Relaxed structures from a DFT study of these cases:
- As on Ga's site with added H near the interface of Al2O3 on cation-terminated In0.5Ga0.5As(001)
- As on Ga's site near the interface of Al2O3 on cation-terminated In0.5Ga0.5As(001)

They can include metastable forms and reference structures, such as a clean host or a free molecule. Learned potentials proposed many of the starting structures, and made any amorphous part.

A periodic cell (Al58As49Ga27H3In28O98, charge +1), relaxed in r2SCAN:
263
Lattice="11.849 0 0 0 11.7451 0 0.4268 0.5867 31.418" pbc="T T T"
In 6.545 5.626 0.008
In 0.482 0.106 0.052
Ga 9.111 3.131 0.098
O 7.9 10.59 0.134
Ga 2.679 3.3 0.228
In 11.45 6.598 0.265
In 6.153 0.055 0.457
Ga 8.996 9.266 0.846
Ga 2.931 9.158 0.854
As 4.412 4.724 1.5
As 7.679 1.797 1.657
As 10.288 4.7 1.657
As 7.566 7.451 1.741
As 1.716 1.651 1.818
As 1.576 7.449 1.821
As 10.586 10.756 1.873
As 4.452 10.612 2.005
In 0.085 3.202 3.104
In 5.953 3.256 3.062
Ga 9.062 0.339 3.202
Ga 3.139 6.062 3.169
Ga 8.917 6.056 3.236
In 6.036 8.946 3.271
In 0.119 9.096 3.309
Ga 3.041 0.334 3.388
As 1.735 4.609 4.619
As 7.688 10.513 4.609
As 4.502 1.782 4.711
As 10.357 1.798 4.69
As 7.557 4.604 4.683
As 10.338 7.548 4.671
As 4.374 7.567 4.713
As 1.727 10.525 4.787
In 6.095 0.226 6.098
Ga 3.08 3.198 6.148
Ga 8.959 3.172 6.138
In 0.142 6.095 6.095
In 6.013 6.116 6.15
Ga 9.003 9.048 6.121
In 0.089 0.289 6.156
Ga 3.078 9.054 6.204
As 1.727 1.728 7.633
As 7.632 1.702 7.638
As 10.38 4.595 7.557
As 4.432 4.65 7.637
As 1.706 7.567 7.62
As 7.628 7.59 7.605
As 4.496 10.527 7.599
As 10.348 10.529 7.611
Ga 3.136 0.25 9.042
Ga 9.006 6.042 8.97
Ga 8.999 0.237 9.09
In 6.034 3.183 9.096
In 11.945 3.165 9.103
Ga 3.072 6.114 9.077
In 11.947 9.048 9.054
In 6.047 9.06 9.098
As 10.386 7.431 10.423
As 1.694 4.67 10.548
As 1.751 10.529 10.466
As 4.462 1.715 10.585
As 10.35 1.692 10.61
As 7.65 4.664 10.553
As 4.457 7.556 10.553
As 7.659 10.511 10.587
Ga 8.993 8.834 11.827
Ga 3.054 9.034 11.936
In 0.195 0.23 11.978
Ga 3.05 3.21 11.986
Ga 9.034 3.245 12.043
In 6.102 0.28 12.067
In 6.076 6.136 12.06
In 11.981 6.127 12.06
As 10.719 9.98 13.074
As 4.389 10.53 13.363
As 1.643 1.826 13.486
As 4.424 4.664 13.468
As 1.747 7.607 13.524
As 7.559 1.942 13.596
As 10.37 4.691 13.568
As 7.677 7.609 13.556
H 9.774 10.846 13.898
Ga 3.058 0.293 14.752
Ga 3.125 6.148 14.914
In 6.059 9.232 14.861
As 9.025 0.577 15.064
In 5.874 3.28 15.106
In 11.962 3.292 15.106
Ga 9.009 6.113 15.079
In 11.901 8.846 15.097
As 1.53 10.753 16.181
As 4.467 1.475 16.366
As 4.511 7.689 16.355
As 7.485 10.929 16.362
As 1.817 4.766 16.492
As 7.577 4.651 16.556
As 10.325 1.878 16.716
As 10.37 7.452 16.727
Ga 2.878 9.149 17.397
Ga 8.81 9.211 17.52
Ga 3.061 2.942 17.652
In 6.373 6.573 17.812
In 0.423 0.504 18.067
O 1.532 8.064 18.141
Ga 8.758 3.084 18.169
In 0.561 6.223 18.341
O 7.364 8.304 18.346
In 6.06 0.52 18.368
O 1.595 2.169 18.588
O 4.345 3.374 18.944
O 7.856 1.603 18.961
O 2.801 10.098 19.081
O 8.763 10.255 19.134
H 9.454 4.013 19.194
O 3.357 6.058 19.508
O 4.295 0.767 19.619
Al 1.36 9.033 19.592
O 5.733 10.343 19.678
O 0.733 4.66 19.78
Al 4.584 4.887 19.786
O 6.064 5.903 19.785
Al 7.229 9.385 19.768
O 11.506 9.384 19.823
O 11.68 11.811 19.994
Al 1.149 2.991 20.089
Al 10.211 10.7 20.156
Al 4.031 10.844 20.156
O 11.829 7.006 20.468
Al 4.371 2.299 20.61
Al 8.028 1.517 20.789
O 11.456 2.549 20.819
O 6.276 2.237 20.916
O 2.295 8.366 20.937
Al 3.112 6.851 21.003
O 9.588 0.534 21.138
O 2.608 2.973 21.092
O 7.213 8.263 21.178
Al 0.471 5.554 21.267
Al 11.027 8.38 21.334
O 4.763 4.07 21.373
Al 6.218 6.763 21.368
O 9.61 9.577 21.409
O 8.571 3.133 21.538
Al 11.432 0.909 21.682
O 3.211 10.652 21.803
Al 6.715 3.725 21.934
O 7.353 11.954 21.928
Al 10.303 3.333 21.963
O 2.139 5.699 21.998
O 4.568 6.962 21.984
O 4.31 1.233 22.19
O 10.972 4.951 22.247
O 1.272 0.964 22.398
Al 3.078 4.119 22.445
O 6.937 5.477 22.359
O 9.922 7.427 22.46
Al 8.518 8.588 22.491
O 0.363 9.091 22.512
Al 2.18 9.277 22.471
Al 5.991 1.111 22.63
Al 8.993 11.524 22.827
Al 2.885 12.124 22.84
O 10.877 11.47 23.048
O 11.03 2.328 23.239
O 6.52 2.722 23.377
Al 10.286 6.076 23.509
O 1.622 3.778 23.61
O 2.903 8.124 23.632
O 4.182 4.77 23.702
O 8.571 9.991 23.671
Al 1.079 2.087 23.813
Al 3.834 6.584 23.821
O 7.634 7.714 23.817
Al 11.829 10.249 23.821
O 8.843 1.203 23.956
Al 7.262 6.025 24.058
O 1.819 10.363 24.065
O 8.957 5.203 24.238
O 6.182 0.477 24.384
O 2.814 1.306 24.375
O 11.779 6.391 24.436
Al 7.335 1.801 24.623
Al 1.204 5.138 24.736
O 5.33 6.84 24.715
Al 10.331 1.69 24.903
Al 2.429 9.006 25.099
Al 8.2 8.955 25.095
O 12.111 1.471 25.24
Al 5.064 4.618 25.24
O 6.816 4.791 25.247
O 11.044 9.566 25.234
O 2.657 5.967 25.252
O 6.383 9.556 25.389
O 9.499 7.57 25.542
Al 8.557 4.156 25.705
Al 11.432 7.788 25.709
O 10.26 3.372 25.772
Al 3.715 1.454 25.899
Al 5.425 8.173 25.897
Al 6.098 11.23 25.857
O 4.66 3.007 25.967
O 7.849 2.537 26.085
O 1.272 8.332 26.212
O 3.756 8.767 26.211
O 9.768 0.505 26.266
O 1.062 4.315 26.308
O 4.589 11.791 26.547
O 8.617 9.704 26.694
Al 10.307 10.514 26.702
Al 0.761 1.054 26.847
O 4.562 5.351 26.89
Al 2.65 5.11 27.023
O 11.167 6.572 27.045
Al 9.402 6.653 27.048
O 2.416 1.488 27.134
Al 11.441 3.672 27.086
O 6.603 7.471 27.072
O 12.116 11.179 27.057
O 6.967 12.057 27.202
O 8.751 5.043 27.254
Al 8.482 1.276 27.369
Al 2.626 8.1 27.593
Al 4.888 3.657 27.739
O 11.568 2.076 27.868
O 1.945 6.457 27.98
Al 7.654 8.835 28.033
Al 5.631 6.327 28.115
O 3.135 3.811 28.208
O 10.843 9.449 28.206
Al 12.134 6.206 28.442
O 4.196 7.555 28.391
O 6.076 9.708 28.432
Al 5.438 12.096 28.362
O 4.941 2.085 28.47
O 8.843 2.659 28.545
O 6.299 4.608 28.469
O 8.887 7.462 28.46
Al 12.232 10.416 28.616
Al 8.045 4.213 28.719
O 11.771 4.497 28.684
O 1.981 9.526 28.683
Al 3.108 1.952 28.766
O 9.256 12.039 28.81
Al 10.565 1.421 29.223
O 3.735 11.9 29.156
Al 5.215 8.559 29.423
Al 10.014 8.469 29.456
O 8.455 9.494 29.522
O 6.21 7.109 29.735
O 11.456 7.181 29.674
O 11.765 11.775 29.712
Al 3.043 10.468 29.763
Al 8.1 11.152 29.791
O 6.543 12.019 29.833
O 1.74 2.132 29.918
Al 0.654 3.535 30.019
O 8.347 4.743 30.434
O 10.91 2.677 30.57
O 4.198 9.37 30.579
H 4.146 3.243 30.675
O 1.507 4.648 31.069
O 10.477 8.801 31.177
O 2.153 10.765 31.249

A periodic cell (Al58As49Ga27H3In28O98, charge +1), relaxed in r2SCAN:
263
Lattice="11.849 0 0 0 11.7451 0 0.4268 0.5867 31.418" pbc="T T T"
In 6.541 5.639 0.017
In 0.479 0.114 0.063
Ga 9.108 3.141 0.103
O 7.896 10.603 0.137
Ga 2.676 3.319 0.242
In 11.444 6.615 0.277
In 6.15 0.071 0.459
Ga 2.928 9.175 0.861
Ga 8.994 9.285 0.856
As 4.4 4.754 1.513
As 7.663 1.822 1.661
As 10.273 4.721 1.662
As 7.552 7.476 1.747
As 1.701 1.675 1.828
As 1.564 7.477 1.833
As 10.568 10.793 1.887
As 4.441 10.641 2.007
In 0.07 3.231 3.112
In 5.94 3.284 3.073
Ga 9.041 0.381 3.22
Ga 3.127 6.095 3.184
Ga 8.901 6.082 3.242
In 6.021 8.976 3.277
In 0.103 9.13 3.314
Ga 3.03 0.362 3.394
As 1.711 4.649 4.627
As 7.659 10.555 4.618
As 4.483 1.815 4.72
As 10.331 1.855 4.71
As 7.538 4.64 4.696
As 4.356 7.608 4.728
As 10.314 7.588 4.668
As 1.708 10.563 4.792
In 6.066 0.263 6.122
Ga 3.057 3.236 6.15
In 0.121 6.148 6.097
Ga 8.976 9.088 6.119
In 11.913 0.332 6.152
Ga 8.942 3.238 6.177
In 5.996 6.155 6.163
Ga 3.052 9.098 6.218
As 7.624 1.73 7.647
As 1.683 1.782 7.627
As 4.399 4.695 7.636
As 10.339 4.717 7.594
As 1.676 7.614 7.637
As 7.593 7.659 7.613
As 4.441 10.582 7.628
As 10.335 10.555 7.599
Ga 8.975 6.182 9.04
Ga 8.998 0.25 9.092
Ga 3.064 0.309 9.063
In 6.013 3.223 9.074
In 11.915 3.25 9.079
Ga 3.042 6.156 9.087
In 5.996 9.104 9.112
In 11.917 9.096 9.074
As 4.419 1.762 10.547
As 7.625 4.723 10.51
As 1.686 10.566 10.526
As 10.326 1.77 10.554
As 1.652 4.736 10.563
As 4.403 7.6 10.577
As 10.361 7.589 10.561
As 7.606 10.557 10.583
Ga 3.067 3.282 11.947
In 0.199 0.399 11.971
In 6.115 0.434 12.047
Ga 8.87 3.203 12.014
In 6.04 6.14 12.028
Ga 8.906 8.962 11.975
Ga 3.018 9.083 11.984
In 11.92 6.146 12.109
H 9.09 11.834 13.094
As 4.475 10.526 13.315
As 10.16 10.757 13.275
As 1.764 1.842 13.475
As 10.349 4.593 13.525
As 4.404 4.7 13.48
As 7.714 1.777 13.594
As 7.696 7.507 13.569
As 1.634 7.685 13.579
Ga 3.163 12.002 14.715
In 6.078 9.123 14.811
In 5.986 3.183 14.905
Ga 3.063 6.156 14.922
In 11.994 3.215 15.028
Ga 9.048 5.976 15.081
In 0.223 8.733 15.573
As 9.95 11.017 15.734
As 1.699 10.774 16.244
As 7.548 10.829 16.209
As 4.539 1.481 16.331
As 4.558 7.595 16.361
As 10.448 1.563 16.501
As 7.604 4.504 16.531
As 1.806 4.697 16.487
As 10.293 7.293 16.818
Ga 3.002 9.096 17.431
Ga 8.683 9.072 17.53
Ga 3.109 2.903 17.651
In 6.417 6.423 17.817
Ga 8.821 2.788 17.968
In 0.476 0.521 18.094
O 1.516 8.056 18.059
In 6.051 0.468 18.342
In 0.612 6.15 18.368
O 7.314 8.168 18.444
O 1.669 2.15 18.627
O 7.854 1.48 18.931
H 9.783 3.577 18.899
O 4.362 3.348 18.958
O 2.842 10.025 19.097
O 8.743 10.176 19.114
O 3.34 6.026 19.519
O 4.291 0.737 19.613
Al 1.359 8.992 19.558
O 5.747 10.329 19.657
O 0.758 4.614 19.816
Al 4.573 4.854 19.81
O 6.058 5.848 19.805
Al 7.22 9.335 19.792
O 11.502 9.322 19.791
O 11.706 11.742 19.998
Al 1.187 2.952 20.12
Al 10.207 10.644 20.125
Al 4.045 10.821 20.167
O 11.847 6.96 20.467
Al 4.39 2.263 20.615
Al 8.039 1.478 20.764
O 11.486 2.497 20.824
O 6.295 2.208 20.893
O 2.278 8.33 20.923
Al 3.109 6.824 21.016
O 9.598 0.491 21.108
O 2.634 2.936 21.127
O 7.198 8.242 21.215
Al 0.486 5.519 21.291
Al 11.031 8.34 21.322
O 4.777 4.033 21.39
Al 6.219 6.731 21.376
O 9.615 9.535 21.394
O 8.594 3.105 21.486
Al 11.45 0.85 21.661
O 3.216 10.619 21.801
Al 6.731 3.697 21.915
O 7.368 11.925 21.921
Al 10.321 3.288 21.952
O 2.151 5.672 22.02
O 4.569 6.935 21.985
O 4.335 1.181 22.187
O 10.977 4.913 22.248
O 1.281 0.928 22.399
O 6.95 5.448 22.362
Al 3.094 4.088 22.471
O 9.927 7.389 22.454
Al 8.527 8.557 22.498
O 0.359 9.064 22.503
Al 2.174 9.25 22.458
Al 6.012 1.079 22.633
Al 9.004 11.5 22.818
Al 2.896 12.093 22.846
O 10.882 11.44 23.031
O 11.039 2.309 23.247
O 6.549 2.695 23.359
Al 10.293 6.042 23.506
O 1.627 3.753 23.621
O 2.899 8.101 23.622
O 4.191 4.752 23.716
O 8.585 9.967 23.666
Al 1.077 2.06 23.809
Al 3.83 6.563 23.828
O 7.643 7.69 23.83
Al 11.829 10.224 23.815
O 8.86 1.179 23.948
Al 7.277 5.999 24.059
O 1.82 10.34 24.053
O 8.964 5.18 24.242
O 6.202 0.459 24.387
O 2.826 1.29 24.372
O 11.78 6.367 24.438
Al 7.356 1.783 24.616
Al 1.206 5.116 24.744
O 5.325 6.824 24.721
Al 10.338 1.679 24.909
Al 8.204 8.941 25.099
Al 2.429 8.986 25.091
O 12.116 1.448 25.241
O 11.047 9.554 25.235
Al 5.069 4.621 25.256
O 6.822 4.778 25.255
O 2.656 5.952 25.255
O 6.385 9.545 25.388
O 9.504 7.559 25.55
Al 8.563 4.144 25.715
Al 11.431 7.772 25.711
O 10.267 3.362 25.78
Al 3.718 1.45 25.901
Al 5.426 8.163 25.896
Al 6.105 11.22 25.865
O 4.661 3.006 25.976
O 7.859 2.523 26.079
O 1.273 8.318 26.209
O 3.756 8.757 26.206
O 9.769 0.496 26.271
O 1.064 4.304 26.319
O 4.595 11.789 26.547
O 8.617 9.697 26.695
Al 10.31 10.506 26.703
Al 0.762 1.046 26.852
O 4.559 5.35 26.901
Al 2.648 5.104 27.033
O 2.417 1.485 27.136
Al 11.443 3.667 27.098
Al 9.403 6.649 27.059
O 11.168 6.565 27.054
O 6.601 7.467 27.077
O 12.117 11.171 27.064
O 6.97 12.051 27.21
O 8.752 5.038 27.26
Al 8.484 1.271 27.376
Al 2.624 8.097 27.595
Al 4.886 3.655 27.75
O 11.569 2.069 27.874
O 1.943 6.454 27.986
Al 7.65 8.834 28.036
Al 5.627 6.328 28.125
O 3.133 3.807 28.217
O 10.839 9.448 28.213
O 4.192 7.558 28.397
O 6.07 9.709 28.43
Al 5.437 12.093 28.365
O 4.939 2.082 28.478
O 8.832 2.66 28.547
O 6.295 4.609 28.477
Al 12.133 6.206 28.457
O 8.884 7.462 28.468
Al 12.228 10.412 28.625
Al 8.041 4.215 28.727
O 11.77 4.495 28.693
O 1.978 9.521 28.687
Al 3.105 1.948 28.77
O 9.257 12.041 28.82
Al 10.571 1.415 29.234
O 3.731 11.896 29.154
Al 5.21 8.564 29.428
Al 10.007 8.473 29.465
O 8.448 9.496 29.525
O 6.206 7.114 29.741
O 11.45 7.184 29.684
O 11.766 11.773 29.721
Al 3.038 10.467 29.766
Al 8.096 11.155 29.796
O 6.538 12.018 29.837
O 1.739 2.133 29.924
Al 0.654 3.537 30.029
O 8.344 4.752 30.439
O 10.907 2.679 30.577
O 4.194 9.374 30.586
H 4.146 3.259 30.692
O 1.503 4.657 31.073
O 10.473 8.818 31.184
O 2.147 10.774 31.25

A periodic cell (Al58As49Ga27H3In28O98, charge +1), relaxed in r2SCAN:
263
Lattice="11.849 0 0 0 11.7451 0 0.4268 0.5867 31.418" pbc="T T T"
In 6.543 5.621 0.01
In 0.477 0.107 0.051
Ga 9.109 3.13 0.096
O 7.885 10.586 0.135
Ga 2.672 3.301 0.232
In 11.445 6.593 0.266
In 6.138 0.052 0.451
Ga 8.986 9.267 0.844
Ga 2.923 9.16 0.853
As 4.397 4.734 1.502
As 7.656 1.804 1.644
As 10.27 4.705 1.66
As 7.547 7.457 1.74
As 1.696 1.657 1.821
As 1.562 7.455 1.819
As 10.563 10.77 1.875
As 4.434 10.621 2.006
In 0.063 3.208 3.104
In 5.933 3.258 3.057
Ga 9.026 0.357 3.194
Ga 3.119 6.071 3.168
Ga 8.896 6.065 3.234
In 6.011 8.948 3.267
In 0.096 9.101 3.299
Ga 3.015 0.336 3.388
As 1.706 4.625 4.616
As 7.65 10.531 4.602
As 4.473 1.79 4.706
As 10.31 1.825 4.685
As 7.529 4.617 4.679
As 4.343 7.581 4.714
As 10.312 7.562 4.667
As 1.695 10.529 4.784
In 6.041 0.223 6.103
In 11.874 0.287 6.123
Ga 3.049 3.208 6.134
Ga 8.933 3.213 6.15
In 0.114 6.111 6.094
In 5.978 6.122 6.142
Ga 8.971 9.072 6.103
Ga 3.039 9.061 6.21
As 1.655 1.734 7.576
As 7.6 1.71 7.617
As 4.391 4.663 7.629
As 10.339 4.656 7.586
As 1.664 7.58 7.633
As 7.585 7.628 7.576
As 4.432 10.538 7.62
As 10.312 10.531 7.61
Ga 3.007 0.257 9.018
Ga 8.988 6.169 8.984
Ga 8.943 0.242 9.069
In 5.994 3.174 9.064
In 11.93 3.187 9.069
Ga 3.034 6.119 9.081
In 6.004 9.062 9.097
In 11.901 9.054 9.076
As 4.322 1.749 10.489
As 7.596 4.738 10.476
As 10.333 7.539 10.537
As 1.66 10.534 10.518
As 10.361 1.665 10.573
As 1.642 4.687 10.552
As 4.413 7.557 10.557
As 7.615 10.52 10.576
Ga 9.226 3.468 11.762
Ga 2.969 8.996 11.95
In 5.849 11.937 11.878
Ga 2.991 3.214 11.987
Ga 8.973 8.982 11.993
In 6.039 6.146 12.074
In 11.928 6.124 12.085
In 11.957 11.937 12.098
H 8.008 2.451 12.771
As 4.335 10.443 13.368
As 1.643 1.803 13.498
As 4.366 4.679 13.459
As 1.657 7.611 13.549
As 10.403 10.307 13.47
As 10.372 4.609 13.607
As 7.658 7.575 13.567
As 7.094 1.595 13.693
As 9.123 0.377 14.836
Ga 3.05 11.993 14.753
Ga 3.069 6.152 14.924
In 6.048 9.186 14.878
In 5.785 3.323 15.138
Ga 8.993 6.073 15.078
In 11.836 8.898 15.122
In 11.954 3.16 15.192
As 1.582 10.694 16.215
As 7.581 10.837 16.276
As 4.457 1.434 16.376
As 4.533 7.613 16.368
As 7.628 4.55 16.542
As 1.812 4.716 16.494
As 10.464 1.576 16.727
As 10.386 7.386 16.728
Ga 2.919 9.081 17.412
Ga 8.837 9.147 17.511
Ga 3.086 2.916 17.675
In 6.435 6.494 17.802
Ga 8.888 2.877 18.08
O 1.557 8.015 18.15
In 0.553 0.434 18.152
In 6.088 0.477 18.338
In 0.578 6.178 18.342
O 7.382 8.249 18.339
O 1.669 2.136 18.645
O 4.382 3.356 18.948
O 7.874 1.519 18.954
H 9.551 3.851 19.087
O 2.817 10.063 19.086
O 8.786 10.207 19.121
O 3.381 6.033 19.517
O 4.328 0.742 19.621
Al 1.369 8.99 19.593
O 5.759 10.319 19.638
Al 7.251 9.347 19.746
O 0.763 4.636 19.799
Al 4.612 4.866 19.794
O 6.093 5.878 19.785
O 11.508 9.339 19.794
Al 1.182 2.97 20.117
Al 4.054 10.822 20.149
O 11.742 11.746 20.061
Al 10.233 10.672 20.152
O 11.86 6.986 20.478
Al 4.404 2.277 20.611
Al 8.049 1.49 20.781
O 11.486 2.517 20.826
O 6.306 2.217 20.911
O 2.315 8.346 20.942
Al 3.137 6.833 21.007
O 9.611 0.51 21.128
O 2.643 2.957 21.114
O 7.233 8.248 21.172
Al 0.502 5.537 21.28
Al 11.043 8.359 21.33
O 4.798 4.052 21.379
Al 6.242 6.745 21.365
O 9.634 9.562 21.413
O 8.598 3.114 21.52
Al 11.459 0.879 21.694
O 3.236 10.638 21.803
Al 6.744 3.708 21.925
O 7.376 11.935 21.931
Al 10.328 3.308 21.957
O 2.169 5.686 22.012
O 4.595 6.949 21.986
O 4.339 1.216 22.193
O 10.995 4.929 22.246
O 1.296 0.949 22.412
O 6.966 5.461 22.356
Al 3.108 4.103 22.457
O 9.936 7.407 22.457
Al 8.535 8.574 22.489
O 0.379 9.083 22.503
Al 2.199 9.267 22.468
Al 6.018 1.098 22.631
Al 9.011 11.509 22.826
Al 2.912 12.114 22.842
O 10.891 11.46 23.064
O 11.05 2.316 23.246
O 6.55 2.71 23.372
Al 10.306 6.055 23.502
O 1.643 3.766 23.617
O 2.92 8.113 23.632
O 4.205 4.761 23.708
O 8.586 9.976 23.67
Al 1.101 2.075 23.82
Al 3.848 6.572 23.819
O 7.643 7.702 23.814
Al 11.844 10.233 23.821
O 8.862 1.19 23.957
Al 7.291 6.008 24.052
O 1.833 10.347 24.065
O 8.978 5.189 24.239
O 6.202 0.469 24.388
O 2.838 1.297 24.379
O 11.793 6.379 24.436
Al 7.356 1.791 24.622
Al 1.219 5.127 24.738
O 5.336 6.826 24.725
Al 10.35 1.679 24.903
Al 8.209 8.944 25.094
Al 2.441 8.992 25.098
O 12.129 1.465 25.247
Al 5.081 4.629 25.249
O 11.057 9.554 25.235
O 6.835 4.787 25.25
O 2.671 5.957 25.256
O 6.391 9.547 25.39
O 9.505 7.562 25.544
Al 8.572 4.147 25.708
Al 11.442 7.777 25.707
O 10.272 3.361 25.775
Al 3.731 1.455 25.903
Al 5.433 8.165 25.898
Al 6.111 11.223 25.86
O 4.673 3.012 25.974
O 7.861 2.529 26.087
O 1.283 8.32 26.212
O 3.766 8.761 26.216
O 9.781 0.497 26.271
O 1.072 4.311 26.314
O 4.603 11.791 26.552
O 8.625 9.698 26.693
Al 10.317 10.505 26.699
Al 0.773 1.048 26.854
O 4.571 5.352 26.901
Al 2.659 5.107 27.027
O 11.174 6.568 27.047
O 2.428 1.488 27.138
Al 11.452 3.666 27.088
Al 9.409 6.649 27.051
O 6.609 7.469 27.079
O 12.127 11.172 27.06
O 6.978 12.051 27.207
O 8.763 5.037 27.256
Al 8.491 1.27 27.37
Al 2.633 8.096 27.596
Al 4.896 3.657 27.745
O 11.579 2.071 27.874
O 1.952 6.453 27.985
Al 7.66 8.832 28.032
Al 5.636 6.327 28.123
O 3.143 3.811 28.216
O 10.848 9.447 28.21
Al 12.14 6.204 28.445
O 4.2 7.555 28.4
O 6.082 9.706 28.436
Al 5.442 12.095 28.358
O 4.947 2.084 28.475
O 8.854 2.656 28.548
O 6.307 4.607 28.475
O 8.892 7.458 28.463
Al 12.236 10.413 28.619
Al 8.053 4.21 28.719
O 11.774 4.495 28.686
O 1.986 9.522 28.686
Al 3.114 1.952 28.77
O 9.257 12.037 28.818
Al 10.565 1.421 29.223
O 3.738 11.9 29.158
Al 5.218 8.56 29.428
Al 10.016 8.467 29.458
O 8.459 9.492 29.523
O 6.213 7.109 29.742
O 11.459 7.18 29.676
O 11.766 11.773 29.714
Al 3.046 10.468 29.763
Al 8.096 11.149 29.789
O 6.54 12.017 29.831
O 1.745 2.133 29.923
Al 0.654 3.533 30.02
O 8.35 4.744 30.435
O 10.911 2.675 30.575
O 4.2 9.372 30.584
H 4.145 3.237 30.69
O 1.501 4.649 31.072
O 10.471 8.796 31.184
O 2.148 10.767 31.246
